Q: What does ωB97M-V//ωB97X-D3(BJ) give for gaseous ZrMeCl2⁻ (singlet, anion of: dichloro(methyl)zirconium) (remark: a ground state's spin is unsure)?
A: The S–T gap E_triplet − E_singlet (without ZPVE) is 0.14 eV.

Q: What does r2SCAN+rVV10 give for lone scandium adatom on suspended monolayer graphene with a subnanometre pore of one missing C6 ring, its 6 rim atoms replaced by nitrogen (adsorption geometry, 66-atom sheet under periodic boundary conditions)?
A: The vacuum level on the atom's side minus Fermi level is 3.95 eV.

Task: estimate the PBE0-D3(BJ)/SMD//B3LYP-D4 result for aqueous-phase scission of the indium–nitrogen bond in In(OH)2(H2O)-NHIn(OH)2(H2O) (a molecular model for InN) by HCl (via initial addition of the incoming ligand to the metal, 1 M etchant as a preformed complex, 3 added explicit waters) (remark: this method missed its lab check; no saddle was found, so a constrained structure stands in for it; includes the metal's uptake of water; the metal may hold too few waters; forms with a further bridge, which can be much lower, were left out).
Answer: ΔG_TS1 relative to the sum of the isolated reactants (In–Cl bond making, T = 25 °C) -56.9 kJ mol⁻¹

Task: estimate the r2SCAN meta-GGA result for tetragonal (P42/nmc) Hf0.5Zr0.5O2 with Si on 6.25% of the cation sites and uncompensated vacancies on 1.56% of the O sites (stress-free, one quasi-random Hf15Zr15Si2O63 cell) (remark: not checked against measurements; the tetragonal cell is distorted, and is tetragonal only on average; the cell is held, and may deform if free).
Answer: average high-frequency dielectric constant ε_∞ 4.97

Q: What does rev-vdW-DF2 give for NF3 on θ = 0.25 ML O (hcp hollows, 2×2) on Ru(0001) (adsorbed as the whole molecule, 0.99 per square nanometre) (remark: not checked against measurements; at best metastable, as a reacted form is lower in r2SCAN+rVV10)?
A: The E_ad (negative values indicate attraction to the surface) is -0.52 eV.

Task: estimate the transition-state theory on r2SCAN+rVV10 result for PCl3 adsorbed on Si(110):H with one Si–H bond per top-layer atom (supercell area 1.25 nm², p_gas = 10 Pa) (remark: not checked against measurements).
Answer: log10 of the equilibrium fractional coverage by the intact molecule at 250 °C, ignoring reactions -9.7

Q: What does CCSD(T)//ωB97X-D3(BJ) give for dissociative electron ionisation of an isolated ReF2 molecule into ReF⁺, atomic fluorine and 2 outgoing electrons (remark: not checked against measurements)?
A: The thermodynamic threshold energy at 0 K is 13.57 eV.

Task: estimate the rev-vdW-DF2 result for the reaction Ni(dmap)2(g) + 2 SiH4(g) → NiSi2(s) + 2 CH3CHCHN(CH3)CH3(g) + 3 H2(g) + 2 H2O(g) (dmap: 1-dimethylamino-2-propoxide) (remark: this method missed its lab check, putting depositions too far uphill).
Answer: ΔE_rxn (electronic) -1.26 eV, ΔG_rxn (200 °C, each gas at 1 bar) -4.43 eV, ΔG_rxn (300 °C, each gas at 1 bar) -5.07 eV and ΔG_rxn (400 °C, each gas at 1 bar) -5.70 eV

Task: estimate the ωB97X-D3(BJ) result for gaseous Si(CF3)Cl3⁺ (doublet, cation of: trichloro(trifluoromethyl)silane).
Answer: Si partial atomic charge (Hirshfeld) 0.45 e, Hirshfeld partial charge of the trifluoromethyl (CF₃) ligand 0.32 e, net charge on each Cl atom from Hirshfeld population analysis 0.08 e, Hirshfeld N_α − N_β for the Si atom 0.14, CF3 Hirshfeld spin population 0.69 and spin population (Hirshfeld) of each chlorine atom 0.06

Task: estimate the RPBE//rev-vdW-DF2 result for the reaction Ti(NH3)(Cp)* → Ti(NH3)* + (Cp)* on N/Ti-terminated TiN(100) (remark: this method puts whole depositions too far uphill).
Answer: reaction energy at infinite separation of the adsorbed species 1.75 eV

Task: estimate the PBEsol + transition-state theory with r2SCAN vibrations result for the Al adatom on Al/Zr-terminated L12 Al3Zr(100) (ideal cut, lowest-energy termination) (remark: the same calculation in r2SCAN missed its lab check on pure metals' adatoms).
Answer: log10 of the single-defect diffusivity in cm² s⁻¹ at 300 °C -5.6, log10 [δ_sD_s (cm³/s)], 100 °C, stoichiometric compound -28.4, log10 [δ_sD_s (cm³/s)], 300 °C, stoichiometric compound -21.7 and log10 [δ_sD_s (cm³/s)], 400 °C, stoichiometric compound -19.8

Q: What does rev-vdW-DF2 give for the band of the Si-O stretch of OH bonded to Hf and Si (mixed with the motion of the slab's own bonds; one mode per cell) at the reacting site after the step O-HfCl3* + N2H4 → O-HfCl2(NHNH2)* + HCl (earlier: HfCl4 binds at O-H and loses Cl as HCl) on Q³ α-cristobalite SiO2(101) surface (4.9 SiOH nm⁻²) (1.6 nm² surface cell) (remark: the product may have lower forms)?
A: The mean length of the bonds involved in the stretch is 1.684 Å.

Q: What does transition-state theory on optB88-vdW//r2SCAN+rVV10 (no better than guessing on published processes) give for the initial uptake of HfCl4 after the inhibitor 3-hexyne (100 Pa; a layer with a one-molecule gap in each cell wherever it stays) on Cu(111) (bare) versus SiOCH, represented by methylated amorphous SiO2 with 2.8 Si–CH3 and 1.4 OH per nm² (precursor partial pressure 10 Pa) (remark: r2SCAN+rVV10 missed its lab check on sticking probabilities; first steps on ideal surfaces, not a film's selectivity; one patch of a glass that a learned potential made; the limits are for a further step that takes 1 s or no time; the slab may have a lower form; this approach missed its lab check on selectivity)?
A: The lower limit of log10 r_uptake(Cu(111)) − log10 r_uptake(SiOCH) at 150 °C is -8.0, the lower limit of log10 r_uptake(Cu(111)) − log10 r_uptake(SiOCH) at 250 °C is -9.0, the lower limit of log10 r_uptake(Cu(111)) − log10 r_uptake(SiOCH) at 350 °C is -9.5, the log10(uptake rate on Cu(111) / uptake rate on SiOCH) at 150 °C, upper limit is 0.1, the log10(uptake rate on Cu(111) / uptake rate on SiOCH) at 250 °C, upper limit is 0.5 and the log10(uptake rate on Cu(111) / uptake rate on SiOCH) at 350 °C, upper limit is 1.0.

Task: estimate the r2SCAN-D4/SMD//B3LYP-D4 with no outer waters and a literature proton hydration energy result for the dissociation of [Ru(C4H4O6)(H2O)4]⁺ into [Ru(C4H3O6)(H2O)3], H2O and H⁺ in water (ligand, in any protonation state: L-tartrate) (remark: the same calculation in ωB97M-V/SMD missed its lab check; the method's mean absolute error on like measurements is 4.0 log units).
Answer: dissociation constant (pKa, 25 °C) -3.4

Q: What does RPBE//r2SCAN+rVV10 give for the reaction O(surface) + 2 HCl(g) → 2 Cl(surface) + H2O(g) on Cl-substituted bixbyite In2O3(111) (initially bare, 5.1 O nm⁻² replaced, 2 Cl for each) (1.78 nm² supercell) (remark: not checked against measurements; a rebuilt layer, which a real surface needn't reach)?
A: The cumulative average reaction energy up to this coverage, starting from zero is -1.10 eV and the incremental reaction energy, averaged from 3.4 per nm² up to this coverage is -0.58 eV.

Task: estimate the r2SCAN+rVV10//rev-vdW-DF2 result for the reaction SiF* + H* → HF* + Si* on Si-terminated hexagonal MoSi2(10-11) (remark: not checked against measurements).
Answer: reaction energy at infinite separation of the adsorbed species 1.70 eV